Computed values

We ran r2SCAN on I replacing Se (I_{Se}) in a sheet of Ga2SeS (substituted fraction x = 1/8) and found that its net spin magnetic moment per cell is 1 Bohr magnetons and its largest on-site spin moment is 0.130 Bohr magnetons.
When LaPtGa2 [Cmcm] is calculated with MACE-MPA-0 (machine-learned potential), the incompressibility is 80 GPa.
We ran r2SCAN on the (100) surface of Ba3IrO7 [P4/mbm] (7.8 Å film) (remark: doubtful) and found that its largest on-site spin moment is 0.442 Bohr magnetons.
When the (11-20) surface of LiSbO3 [R-3c] (5.2 Å film) is calculated with HSE06, the conduction band minimum below the vacuum level is 5.02 eV.
We ran SOGGA on Al6Ir5 (001) [Immm, no. 71] (19.0-Å-thick slab) (remark: doubtful: the k-mesh, or the interpolation on it, may be too coarse) and found that its vacuum work function is 4.82 eV.
When SnPt2MgSr (100) [I-4m2, no. 119] (4.3-Å-thick slab) is calculated with TM (remark: doubtful), the mean density of states in a window of roughly ±0.2 eV centred on EF is 0.717 states/eV per atom.
We ran HSE06 on Al2In3P2As3 (100) [Imm2, no. 44] (4.1-Å-thick slab) and found that its conduction band minimum below the vacuum level is 3.36 eV.
When a neutral Se-site vacancy (V_{Se}) in Sr3SSe2 [Immm, no. 71] (supercell of 30 atoms) is calculated with r2SCAN+D4, the net spin magnetic moment per cell is 0.000 Bohr magnetons and the largest on-site spin moment is 0.000 Bohr magnetons.
We ran HSE06+D3(BJ) on a neutral Cl vacancy (site 1 of 3) in TaCl4 [C2/m] (40-atom cell, Cl-rich) (remark: doubtful: it includes the strain energy of another functional's geometry) and found that its E_f is 4.38 eV.
When V2ScLaO8 [I-4m2, no. 119] is calculated with TASK, the electron effective mass is 1.29 m_0.
We ran PBEsol on Pb substituting for Ti in Ti3Ni4 [R-3] (1 in 12) (remark: doubtful: the cells may differ in a second way, such as a distortion that only some of them made, so their differences needn't come from the stated change) and found that its mean density of states in a window of roughly ±0.4 eV centred on EF is 0.754 states/eV per atom.
When Ni4PtSc5 (101) [P4/mmm, no. 123] (9.3-Å-thick slab) is calculated with HSE06 (remark: doubtful: it includes the strain energy of another functional's geometry), the specific surface energy is 1.82 J/m².
We ran WC on a neutral H interstitial defect (H_{i}) in Ga5In2As6Sb [Cm, no. 8] (42-atom cell, chemical potentials of the pure elements) (remark: doubtful: it includes the strain energy of another functional's geometry) and found that its E_f is 1.58 eV.
We ran LDA on Al2Zn2Mg (100) [I4/mmm, no. 139] (5.8-Å-thick slab) (remark: doubtful: it includes the strain energy of another functional's geometry) and found that its specific surface energy is 1.16 J/m².
We ran PET-OMat-S (machine-learned potential) on Nb3Ta2Ge [Cmmm, no. 65] and found that its transverse elastic wave velocity in the polycrystal is 2.103 km s⁻¹ and its Debye temperature (elastic) is 270.3 K.
When triclinic CuWO4 [P-1] is calculated with HSE06 (remark: not the ground state), the formation energy is -1.66 eV/atom. In experiments on it, the formation enthalpy is -1105 kJ/mol, or -1.9088 eV/atom (298 K).
When BiSb3Te6 [C2, no. 5] is calculated with PBEsol, the a-axis lattice constant is 7.562 Å, the unit cell dimension b is 22.45 Å and the lattice constant c is 4.411 Å.
When a neutral Cu vacancy in La2PdCuGe2 [P-6m2] (24-atom cell) is calculated with HSE06, the mean density of states in a window of roughly ±0.4 eV centred on EF is 0.391 states/eV per atom.
When a neutral In vacancy in Y3IrPdAgIn3 [P3] (27-atom cell) is calculated with PBEsol, the mean density of states in a window of roughly ±0.4 eV centred on EF is 0.569 states/eV per atom.
We ran PET-OMat-S (machine-learned potential) on Ga replacing Ge (Ga_{Ge}) in tantalum digermanide [P3_212, no. 153] (substituted fraction x = 1/18) and found that its ΔE_sub is -0.01 eV.
We ran BEEF-vdW on Cd4ZnS4Te [I-4m2] and found that its orientationally averaged effective hole mass (harmonic average) is 0.557 m_0.
We ran HSE06 on elemental iron (111) [Fm-3m, no. 225] (9.8-Å-thick slab) and found that its mean density of states in a window of roughly ±0.2 eV centred on EF is 0.490 states/eV per atom and its spin polarisation near the Fermi level is -56.23 %.
We ran r2SCAN on W4TaTi3 (100) [Cmm2, no. 35] (7.9-Å-thick slab) and found that its theoretical Eg is 0.00 eV.
When neutral Ir on the Mo site (Ir_{Mo}) in Co2IrMo [P4/mmm, no. 123] (32-atom cell, chemical potentials of the pure elements) is calculated with r2SCAN+rVV10 (remark: doubtful: it includes the strain energy of another functional's geometry), the E_f is 0.58 eV.
We ran MACE-MPA-0 (machine-learned potential) on SrY4Rh5 [P4/mmm] (remark: without LO-TO splitting) and found that its top zone-centre optical mode is 173 cm⁻¹.
When Zr8N2O3 [C2/m, no. 12] is calculated with r2SCAN+SOC, the mean density of states in a window of roughly ±0.4 eV centred on EF is 0.403 states/eV per atom.
We ran v2-sregTM on PtCoZr4 (101) [P4/mcc, no. 124] (8.3-Å-thick slab) and found that its vacuum work function is 3.67 eV.
When Li2BrI (010) [Cm, no. 8] (10.8-Å-thick slab) is calculated with PBEsol, the conduction band minimum below the vacuum level is 2.15 eV.
When the (100) surface of BaNi2Ga2 [I4/mmm] (10.4 Å film) is calculated with PET-OMat-S (machine-learned potential), the specific surface energy is 0.74 J/m².
We ran PBEsol+DMFT on YVO3 [Pnma] and found that its maximum long-time d-shell magnetic moment in the paramagnetic phase is 1.916 Bohr magnetons and its highest instantaneous on-site magnetic moment of the d electrons is 2.136 Bohr magnetons.
We ran r2SCAN on Pd5HfSc4 (101) [P4/mmm, no. 123] (12.8-Å-thick slab) and found that its mean nearest-neighbor separation is 2.747 Å, its extent of the slab's atomic coordinates along the surface normal is 12.09 Å and its shortest interatomic distance d_min is 2.683 Å.
When Ga replacing As (Ga_{As}) in Ni2CaSiAs [I4mm, no. 107] (substituted fraction x = 1/5) is calculated with PET-OMat-S (machine-learned potential), the ΔE_sub is 0.65 eV.